First-principles data

compound; space group; system; functional; remark; me* [m0]
Pb3ZrHfSnO9; Cm; -; DFT-PBEsol; doubtful; 0.36
HfO6Sr2Zr; I4/m; -; DFT-PBEsol; -; 0.66
MgCdCl2Br2; Cm; -; PBE+D3(BJ); -; 0.38
GaInSe2; Pmn21; -; PBE+D3(BJ); -; 0.09
CGe2O2; I-4m2; two-dimensional structure, 3 layers thick; SCAN; -; 0.30
Ga4S3Se; Cm; two-dimensional structure, thickness 1 layer; PBE+D3(BJ); -; 0.21
Br2CsI2KRb2; I-4m2; -; DFT-PBE; -; 0.38
GeMg4N8Si3; P1; -; PBE+D3; -; 0.33